Calculated properties

zinc-blende carborundum, Pt_Si, defect charge +1, spin moment 1 μB, 1×10²⁰ defects per cm³, phonon-electron scattering not included / r2SCAN + T-matrix and Boltzmann transport (remark: this method missed its lab check on dopants that give free carriers; the defect's scattering is probably a little low; leaves out scattering by the defect's spin or reorientation; rough, as its electronic state depends on the k-points; sensitive to a small gap between the defect's levels) / kL (T = 300 K, boundary scattering length 20 nm) 27.1 W/(m·K) / kL (T = 300 K, boundary scattering length 100 nm) 52.1 W/(m·K) / kL (T = 300 K, boundary scattering length 1000 nm) 69.2 W/(m·K)